Simulation summary

Crystal & Space group & System & Functional & Result \\
\hline
tetragonal ditantalum boride & I4/mcm, tetragonal & +3% (001) biaxial strain & LDA & density of states within about 0.2 eV of the Fermi level 0.498 states/eV per atom; energy relative to the unstrained cell 36.80 meV/atom; mean in-plane stress, positive in tension 14.24 GPa \\
tetragonal Pd$_{2}$TiZrSi$_{2}$ & P$\bar{4}$m2, tetragonal & ordered, space group P$\bar{4}$m2, 33% unlike pairs & GGA-PBEsol & density of states within about 0.4 eV of the Fermi level 0.824 states/eV per atom; energy relative to the P-4m2 order with 100% unlike pairs 516.8 meV/atom \\
rhombohedral RhRbSe$_{2}$ & R$\bar{3}$m, rhombohedral & - & r²SCAN & lowest optical phonon at the zone centre (negative if imaginary) 74.14 cm⁻¹ \\
tetragonal Ga$_{4}$Cu$_{8}$Mn$_{2}$TiSc & I4/mmm, tetragonal & - & GGA-PBEsol & volume 13 Å³/atom \\